Computed values

Formula; Symmetry; Case; Theory; Theoretical smallest valence-to-conduction band gap at the same k-point [eV]; experimental value
Cd2 Mg1 O6 Zn3; Cm, No. 8; under uniaxial strain of +3% in the [001] direction, other dimensions fixed; DFT (PBEsol); 0.369; -
In2 N3 Y1; P-3m1, No. 164; -; DFT (LDA); 0.726; -
InGa3Te4; P3m1; +1.5% uniaxial strain along [1-100]; HSE06@PBE; 0.653; -
scheelite-type YVO4; -; -; GW (G0W0@PBEsol); 4.759; YVO4 (I41/amd): band gap = 3.8 eV
1T-PtS2; -; same cell size and shape as PtSe2; hybrid DFT (HSE06); 1.162; -
Mo2SSe3; P-6m2; -0.5% biaxial strain in the (0001) plane; DFT (PBEsol); 1.066; -
ordered BiBrCl0.5I1.5; -; two-dimensional crystal; PBEsol+D3; 2.672; -
Hf3 S4 Se2; -; two-dimensional crystal; DFT (LDA); 0.964; -